First-principles data

compound  symmetry  theory  result
MgZrZnIn  Pmmm, orthorhombic  r2SCAN meta-GGA  elastic constant (C11) 148 GPa; elastic constant (C12) 67.5 GPa; elastic constant (C13) 56.4 GPa; elastic constant (C22) 153 GPa; elastic constant (C23) 38.3 GPa; elastic constant (C33) 136 GPa
BiP₅O₁₄  Pnma, orthorhombic  r2SCAN meta-GGA  nearest neighbours (P–O) 1.46 Å; nearest neighbours (Bi–O) 2.32 Å
Ca₂Bi  I4/mmm, tetragonal  r²SCAN shifted to the HSE06 gap+SOC  refractive index at long wavelengths 3.37; electronic permittivity 11.4; refractive index at 589 nm 3.38; birefringence at long wavelengths 0.262; birefringence at 589 nm 0.838; onset of direct absorption at 1 per μm 0.71 eV
PtSO₄  P4₂/m, tetragonal  r2SCAN meta-GGA  energy above hull 0.0 meV/atom; cohesive energy 4.32 eV/atom; density 5.87 g/cm³; formation energy with spin-orbit coupling -0.981 eV/atom
YScPtGa  Amm2  r2SCAN meta-GGA  interband ε2 (3 eV) 9.5; interband ε2 (5 eV) 8.4
Pu₄C₂Br₅  C2/m, monoclinic  r²SCAN+rVV10  net magnetic moment 1.91 μB/atom
YTiSn  P4/nmm  r2SCAN meta-GGA  log moment slope with log volume 0.47; hydrostatic bulk modulus 80.5 GPa
Na₄MoO₅  I4, tetragonal  r2SCAN meta-GGA  r2SCAN gap without the coupling 3.30 eV